First-principles data

clean β-Si₃N₄(0001) slab, surface Si atom (bonded to 3 N, and to O of the adsorbate; 0.6 Å below the adsorbate-free surface's top heavy atom) beside adsorbed atomic O, coverage 0.67 per nm² / r2SCAN on r2SCAN+rVV10 geometries (remark: the surface is metastable, as it has a lower form; a bond of the surface opens) / Bader charge of Si (ground state): 3.04 e / Bader charge of Si (with the core hole, counting its charge): 2.81 e
bare CoSi2(111), ending in a Si-Co-Si trilayer, surface Si atom (bonded to 3 Co and 3 Si, and to O of the adsorbate; 0.1 Å below the adsorbate-free surface's top heavy atom) beside intact adsorbed HCOOH, coverage 0.91 per nm² / r2SCAN on r2SCAN+rVV10 geometries (remark: at best metastable, as a reacted form is lower) / Bader charge of Si (ground state): 0.93 e / Bader charge of Si (with the core hole, counting its charge): 0.11 e
dehydrated a-SiO₂ (strained, exposed Si sites, 1.4 free OH nm⁻²), surface Si atom (bonded to 4 O, and to N of the adsorbate; 1.4 Å below the adsorbate-free surface's top heavy atom) beside intact adsorbed trimethyl(pyrrolidino)silane, coverage 0.69 per nm² / r2SCAN on r2SCAN+rVV10 geometries (remark: one small patch, and a learned potential made the glass; the surface is metastable, as it has a lower form) / Bader charge of Si (ground state): 3.20 e / Bader charge of Si (with the core hole, counting its charge): 3.21 e
HfSiO4 (space group I41/amd), La on Hf's site, charge -1, atom: Si with 4 O at 1.61 to 1.63 Å, 3.1 Å from the defect / r2SCAN / Bader charge of Si (ground state): 3.19 e / change in the Bader charge of Si (from the perfect crystal): 0.00 e
bare Si(100), with buckled dimers (p(2×2)), surface Si atom (bonded to 3 Si, and to Cl of the adsorbate; 0.3 Å below the adsorbate-free surface's top heavy atom; one of 2 alike) beside reacted Cl2 (split into 2 × Cl (on Si)), coverage 0.85 per nm² / r2SCAN on r2SCAN+rVV10 geometries (remark: other products may be lower) / Bader charge of Si (ground state): 0.70 e / Bader charge of Si (with the core hole, counting its charge): -0.50 e / range of the initial-state Si 2p3/2 shifts over the like atoms (highest less lowest): 0.27 eV
bare Ru(0001), Si atom (in C5H16NSi2; bonded to N and 3 C) of reacted SiMe3(NHSiMe3) (split into C5H16NSi2 (on Ru) and CH3 (on Ru)), coverage 0.99 per nm² / r2SCAN on r2SCAN+rVV10 geometries (remark: other products may be lower) / Bader charge of Si (ground state): 2.86 e / Bader charge of Si (with the core hole, counting its charge): 2.12 e / adsorbate's gain of Bader electrons with the core hole (which overstates the charge transfer): 0.56
Si₂N₂O (space group Cmc2₁), bismuth atom occupying a silicon lattice site, charge +1, atom: Si with 1 O at 1.62 Å and 3 N at 1.70 to 1.73 Å, 3.1 Å from the defect / r2SCAN / Bader charge of Si (ground state): 3.13 e / change in the Bader charge of Si (from the perfect crystal): 0.00 e
bare NiSi(010), in the setting Pnma, whose b is the shortest axis, surface Si atom (bonded to 3 Ni, and to 2 O of the adsorbate; 0.3 Å above the adsorbate-free surface's top heavy atom) beside reacted O3 (split into O (on Si) and 2 × O (on Ni and Si)), coverage 0.89 per nm² / r2SCAN on r2SCAN+rVV10 geometries (remark: the thin slab distorts; the surface is metastable, as it has a lower form; other products may be lower) / Bader charge of Si (ground state): 1.76 e / Bader charge of Si (with the core hole, counting its charge): 1.23 e
GaN (space group P6₃mc), Si_Ga at the ESF on the (0001) plane, charge +1 / r2SCAN / Bader charge of Si (on the site nearest the fault plane): 3.13 e / distance from Si to its nearest atom (on the site nearest the fault plane): 1.782 Å / Bader charge of Si (far from the fault): 3.14 e / distance from Si to its nearest atom (far from the fault): 1.783 Å
Si0.5Ge0.5(100)-(2×1), with one H on each dimer atom, surface Si atom (bonded to H and 3 Ge; level with the surface's top heavy atom) / r2SCAN on r2SCAN+rVV10 geometries (remark: one random arrangement of the alloy) / Bader charge of Si (ground state): 0.93 e / Bader charge of Si (with the core hole, counting its charge): -0.06 e
corundum (Al₂O₃), vacancy-silicon pair (V_O–Si_Al), charge +1, atom: Si with 5 O at 1.80 to 2.02 Å, part of the defect / r2SCAN / Bader charge of Si (ground state): 1.87 e
4H-SiC, molybdenum interstitial defect, 4H polytype, charge 0, atom: Si with 4 C at 1.78 to 2.02 Å and 1 Mo at 2.20 Å, 2.2 Å from the defect / r2SCAN / Bader charge of Si (ground state): 2.60 e / change in the Bader charge of Si (from the perfect crystal): -0.13 e